## amorphous In2O3, O atom (bonded to 4 In at 2.13 to 2.31 Å), defect-free, quenched sample 4
LAK on r²SCAN geometries results
remark: such values missed their lab check; a learned potential made the glass
nuclear quadrupole coupling constant C_Q of ¹⁷O: 1.89 MHz

## atomic nitrogen overlayer on the molybdenum (111) surface, slab area 1.2 × 10⁻¹⁴ cm² per cell
rev-vdW-DF2 results
remark: the surface itself rearranges
work function Φ at 20.8 nm⁻²: 6.99 eV
average Bader charge per adsorbate at a coverage of 20.8 nm⁻²: -1.10 e

## hexagonal La2O3 (P-3m1), Si on La's site, charge +1
r2SCAN results
O Bader charge averaged over 2 atoms located 1.6 Å from the center of the defect: -1.56 e
O Bader charge averaged over 2 atoms located 1.7 Å from the center of the defect: -1.54 e
La Bader charge averaged over 3 atoms located 3.3 Å from the center of the defect: 2.09 e
Bader effective charge of an individual O atom at a distance of 3.6 Å from the defect center: -1.40 e
O Bader charge averaged over 2 atoms located 3.7 Å from the center of the defect: -1.40 e
La Bader charge averaged over 5 atoms located 4.0 Å from the center of the defect: 2.12 e

## wurtzite ZnO with Cd on 25% of the cation sites, (0001) film at +3% biaxial strain, one quasi-random Zn36Cd12O48 cell, single domain
PBEsol results
remark: not checked against measurements; the gap is narrow, which makes responses unsure
elastic stiffness C11: 173 GPa
elastic stiffness C12: 103 GPa
elastic stiffness C13: 95 GPa
elastic stiffness C33: 130 GPa
elastic stiffness C44: 35 GPa

## gaseous CoI, name: cobalt monoiodide
PBE0-D3(BJ)//ωB97X-D3(BJ) results
remark: not checked against measurements; a ground state's spin is unsure
adiabatic electron affinity EA_ad: 1.55 eV

## low-density a-InGaZnO4 (ρ = 5.53 g/cm³), O atom (neighbours Zn at 1.91 Å (which has 4 O), Zn at 1.91 Å (4 O), In at 2.06 Å (4 O); H at 2.27 Å; 2.27 Å from the defect) at interstitial H (charge 0; as H on metal; nearest metals Zn at 1.7 Å, In at 2.4 Å, Zn at 2.7 Å, Zn at 3.0 Å and Zn at 3.8 Å)
LAK on r²SCAN geometries results
remark: a learned potential made the glass; the structure isn't a minimum in HSE06; this form is never the stable one in HSE06
l = 0 component of the spin population in the atom's PAW augmentation sphere: 0.006 electrons
on-site p spin magnetisation within the PAW radius: 0.107 electrons

## Zn-Hf co-doped wurtzite AlN with 12.5% Zn and 12.5% Hf on the cation sites, zero stress, single Al36Zn6Hf6N48 SQS, monodomain state
HSE06 results
remark: not checked against measurements
33 component of the piezoelectric stress tensor e: 2.17 C m⁻²
31 component of the piezoelectric stress tensor e: -0.74 C m⁻²
15 component of the piezoelectric stress tensor e: -0.28 C m⁻²
e31,f: -1.72 C m⁻²

## gas-phase dissociative electron attachment e⁻ + Ti(NEtMe)2 → Ti(NEtMe) + NEtMe⁻
B2GP-PLYP-D3(BJ)//ωB97X-D3(BJ) results
remark: not checked against measurements; a ground state's spin is unsure
thermochemical reaction threshold ΔE(0 K): 3.08 eV

## Cu(111) (clean surface), reaction IMe → C5H7N2* + H* (by C-H scission; IMe = 1,3-dimethylimidazol-2-ylidene), surface cell area 0.88 nm², p = 10 Pa
transition-state theory on rev-vdW-DF2//r²SCAN+rVV10 results
remark: this method missed its lab check on sticking probabilities
Arrhenius activation energy of the reaction from the adsorbed state at 250 °C: 1.00 eV
log10(k/s⁻¹) from the adsorbed state at 250 °C: 2.6
base-10 logarithm of the reverse rate coefficient in s⁻¹ at 250 °C: 5.8
log10 of the reaction probability at 250 °C: -1.3

## one added water molecule (whole or as two hydroxyls) in amorphous In-Zn oxide (In:Zn = 1:3), Fermi level at the conduction band minimum, against water vapour
HSE06 results
remark: a learned potential made the glass; not checked against measurements, and a related check on crystals missed; without dispersion
standard deviation over sites beside voids of the formation energy (charge 0, as two hydroxyls): 0.27 eV

## wurtzite Al0.75Sc0.25N with Hf on 4.17% of the cation sites and C on 4.17% of the anion sites, zero stress, one Al34Sc12Hf2C2N46 special quasirandom structure (SQS)
HSE06 results
static dielectric tensor component ε_11 = ε_22 at constant strain (3 ∥ c): 9.18
c-axis static dielectric constant, strain-clamped: 13.57

## interstitial hydrogen in amorphous indium gallium zinc oxide (In:Ga:Zn = 3:1:2), -1 charge state, Ga–OH–In hydroxyl, d(Ga–O) = 1.89 Å, d(In–O) = 2.27 Å, d(H···O) = 1.85 Å to the next O
r2SCAN results
remark: a learned potential made the glass; this method's wavenumbers just missed their lab check
O-H stretching frequency in the harmonic approximation: 3519 cm-1
O–H bond distance: 0.973 Å
Bader charge of H: 0.58 e

## dimer-reconstructed Si(100)-(2×1) surface with each dimer atom capped by one Cl, etch step (*Si)GeCl3 + Cl(g) → *Si• + GeCl4(g) (Cl• breaking the last Ge-Si back bond, from the Ge side; once the site has reacted with 2 Cl2; Ge in place of the reacting Si atom), periodic surface cell, 1.18 nm² in area
RPBE//r²SCAN+rVV10 results
remark: r2SCAN+rVV10 missed its lab check on barriers; a lower path may exist; includes the strain of a crowded layer; its electronic state is in doubt; semilocal DFT tends to lower or remove radicals' barriers
E_a,rev (from the adsorbed products): 5.43 eV

## *AlCl3 → *AlCl2 + *Cl on the Al/Sc-terminated Al3Sc(111) facet
r²SCAN+rVV10//rev-vdW-DF2 results
remark: the same calculation in rev-vdW-DF2 missed its lab check
activation barrier relative to the adsorbed reactant: 0.13 eV
E_TS relative to the gas-phase reactant: -1.72 eV

## atomic chlorine on hydrogen-terminated germanium (110) with one hydrogen per top-layer germanium atom, coverage of 0.74 × 10¹⁴ cm⁻²
r²SCAN+rVV10 results
remark: not checked against measurements; a bond of the surface opens
E_ad (negative values indicate attraction to the surface): -1.67 eV
adsorption energy E_ads, with ½ E(Cl2) as the adsorbate reference: -0.36 eV

## tetragonal (P42/nmc) ZrO2 with Gd on 6.25% of the cation sites, Ti on 3.12% of the cation sites and compensating vacancies on 1.56% of the O sites, stress-free, one quasi-random Zr29Gd2TiO63 cell
r2SCAN results
remark: the same calculation in r2SCAN+rVV10 missed its lab check
energy referenced to the polar Pca21 structure: -10.8 meV per formula unit

## tetragonal P42/nmc ZrO2 with Cd substituting 9.38% of the cation sites and charge-compensating vacancies on 4.69% of the O sites, zero stress, one Zr29Cd3O61 special quasirandom structure (SQS)
PBEsol results
remark: not checked against measurements; the tetragonal cell is distorted, and is tetragonal only on average
min(a_pc, b_pc, c_pc): 5.087 Å
intermediate pseudocubic lattice constant: 5.117 Å
largest of the three pseudocubic cell lengths: 5.128 Å

## In-Ga-Zn oxide (amorphous, 1:1:4 metal atomic ratio), O atom (bonded to 1 In, 1 Ga and 2 Zn; 3.48 Å from the defect) at interstitial H (charge -1; as a hydroxyl; nearest metals Zn at 2.5 Å, Zn at 2.5 Å, Zn at 2.5 Å, Zn at 2.6 Å and Zn at 3.1 Å)
LAK on r²SCAN geometries results
remark: such values missed their lab check; a learned potential made the glass; metals trap two of the electrons, and in HSE06 such forms are almost never as stable as charge +1
nuclear quadrupole coupling constant C_Q of ¹⁷O: 1.89 MHz

## gas-phase dissociative electron attachment e⁻ + SiCl2(OMe) → SiCl(OMe) + Cl⁻
ωB97M-V//ωB97X-D3(BJ) results
remark: not checked against measurements
thermochemical reaction threshold ΔE(0 K): -1.03 eV

## gas-phase dissociation CF2=CFCH=CH2 → C2F3 + C2H3, parent molecule: 1,1,2-trifluoro-1,3-butadiene
ωB97M-V//ωB97X-D3(BJ) results
remark: not checked against measurements
bond cleavage energy at 0 K: 5.37 eV

## gas-phase dissociative electron attachment e⁻ + ZnMe(OCH2CF3) → ZnMe⁻ + OCH2CF3
ωB97M-V//ωB97X-D3(BJ) results
remark: not checked against measurements
thermochemical reaction threshold ΔE(0 K): 3.18 eV

## methylated amorphous SiO2 with 2.8 × 10¹⁴ Si-CH3/cm² and 1.4 × 10¹⁴ OH/cm² (SiOCH model), full inhibitor layer of trimethoxy(propyl)silane (bound by Si(nPr)(OMe)3 + H* → SiC5H13O2* + CH4O), 0.7 molecules per nm² in a 1.45 nm² surface cell
r²SCAN+rVV10 results
remark: another form might fill its gaps; one patch of a glass that a learned potential made; the slab may have a lower form; this layer may not form
highest occupied state of the slab referenced to the vacuum level: -6.77 eV
slab CBM vs. vacuum: -1.23 eV

## bare (10-10) face of GaN, surface N atom (bonded to 3 Ga, and to C of the adsorbate; level with the adsorbate-free surface's top heavy atom) beside intact adsorbed acetic acid, coverage 1.01 × 10¹⁴ cm⁻²
HSE06 ΔSCF on r²SCAN+rVV10 geometries results
remark: its lab check passed, but had no case like this; at best metastable, as a reacted form is lower
nitrogen 1s ionisation energy referred to the adsorbate-free surface's vacuum level after calibration against a single measured line: 401.95 eV
N 1s binding energy shift relative to the substrate peak: 0.16 eV

## interstitial H near the interface of HfO2/SiO2 on Si0.5Ge0.5(001) strained to Si, 6.7 Å into the Si0.5Ge0.5 from interface 1, the upper (001) face of Si0.5Ge0.5 against SiO2, bonded to 1 Ge + 1 Si at charge +1, bonded to 1 Si at charge -1
HISS results
remark: one site in one model; a metastable level in HSE06; the same calculation in HSE06 missed its lab check
0/-1 CTL relative to the Si0.5Ge0.5 VBM: 0.25 eV